First-principles data

Formula	Case	Method	Remark	Si-Si distance in the transition state (breaking bond) [Å]	Magnitude of the transition state's imaginary frequency (rigid slab) [cm-1]	Net Bader charge on the adsorbate in the transition state [e]	Zero-point correction to the forward barrier [eV]
the reaction Si2H6* → 2 SiH3* on Co/Si-terminated CoSi(100) precovered with 1.3 iPr-amd per nm²	1.56 nm² cell, iPr-amd: N,N'-diisopropylacetamidinate	rev-vdW-DF2	the barrier may be too high, as the path starts above the reactants' lowest state	3.39	222	-0.01	-0.01